Compound & Symmetry & Case & Method & Remark & Ionisation energy [eV] \\
\hline
CdSnSb2 & R3m & (11-20) surface, 4.7 Å film & DFT (PBE) & - & 4.92 \\
ordered GeS0.25Te0.75 & - & ultrathin sheet & DFT-LDA & doubtful & 4.25 \\